DFT results

Compound, Space group, Case, Functional, Remark, Result
Au4Ru, No. 166, +0.75% biaxial strain in the (0001) plane, SevenNet-0 (machine-learned potential), -, "elastic strain energy 1.215 meV atom⁻¹; average in-plane normal stress (+ tensile, − compressive) 1.457 GPa"
wurtzite GaP, -, +0.5% uniaxial strain along [11-20], DFT (PBE), -, elastic strain energy 0.218 meV atom⁻¹; uniaxial tensile stress (negative in compression) 0.657 GPa
Y2Sc4O9, No. 146, -, DFT (PBEsol), -, V/N 11.7 Å³ per atom
ordered Sn0.5Si0.5Se2, No. 65, -, rSCAN, doubtful: it includes the strain energy of another functional's geometry, E_f -0.12 eV per atom
SnTiBa2O6, No. 123, -, DFT (PBEsol), -, V/N 13.3 Å³ per atom
Ni20B6Sn3, No. 225, "+3% uniaxial strain along [111], other dimensions held", DFT (PBEsol), -, largest local spin magnetic moment μ_spin 0.001 μB
HfVSe4, -, "sheet, -1% uniaxial strain along a shortest lattice vector", DFT (PBE), -, DOS within ~0.2 eV of EF 0.384 states/eV per atom; spin polarization P close to the Fermi level 73.45 %; largest local spin magnetic moment μ_spin 1.513 μB
ordered Si2.5Ge0.5N4, No. 6, -, DFT (PBEsol), -, V/N 10.9 Å³ per atom
Ni2In-type Mg2Sn, P63/mmc, -, RPBE, doubtful, DOS within ~0.2 eV of EF 0.335 states/eV per atom
MoSeTe, No. 187, -1% biaxial strain in the (0001) plane, rev-vdW-DF2, -, out-of-plane strain ε⊥ for the (0001) orientation 0.483 %
ordered VTe1.5S0.5, -, nanosheet, DFT (PBEsol), -, ⟨dNN⟩ 2.491 Å; vertical height h between the lowest and highest atoms 3.664 Å; a 3.396 Å; lattice parameter b 5.915 Å; average of the 6 shortest interatomic distances from the V site 2.591 Å
Pd3Fe, Fm-3m, -, vdW-DF, doubtful: it includes the strain energy of another functional's geometry, relative total energy (Pm-3m phase taken as zero) 61.54 meV atom⁻¹
delta-WN, P-6m2, -1.5% biaxial strain in the (11-20) plane, DFT (PBE), -, lowest zone-centre optic mode frequency (negative when imaginary) 476.9 cm⁻¹
Sn4Ni6Li, No. 166, -, DFT (PBE), -, largest local spin magnetic moment μ_spin 0.000 μB
ordered Mg0.4Zn0.6O, No. 44, -2.25% biaxial strain in the (001) plane, rigid-ion Morse (force field), -, V/N 11.7 Å³ per atom
Cs2CoS2, Ibam, -, DFT (PBEsol), -, V/N 29.7 Å³ per atom
ordered Ta0.5Nb0.5C, No. 187, P-6m2 order with 33% unlike pairs, DFT (PBE), -, a 3.721 Å; unit-cell parameter c 13.23 Å; mass density 9.351 g/cc; ⟨dNN⟩ 2.149 Å
cubic perovskite CsCdF3, Pm-3m, -, GW (G₀W₀@PBE), -, calculated Eg 6.18 eV
Tl3AsSe2S, No. 8, "+1.6% uniaxial strain along [001], other dimensions held", DFT-LDA, doubtful: the gap is so narrow that the bands may be inverted, average electron effective mass 0.30 m_0
TiCsBr3, No. 194, +3% biaxial strain in the (0001) plane, DFT-LDA, -, DOS within ~0.2 eV of EF 0.514 states/eV per atom; spin polarization P close to the Fermi level 68.28 %
Sn2Zn4SiGeN8, No. 1, -, r2SCAN meta-GGA, -, average electron effective mass 0.16 m_0
ordered CdS0.75Se0.25, No. 156, -, PBE+D3, -, hole effective mass (harmonic mean over directions) 0.311 m_0
Na2HCl, No. 166, -0.5% biaxial strain in the (10-10) plane, DFT (PBE), -, V/N 18.9 Å³ per atom
ordered Cd0.5Hg0.5Se, No. 156, -, PET-MAD-S 1.6 (machine-learned potential), -, V/N 29.3 Å³ per atom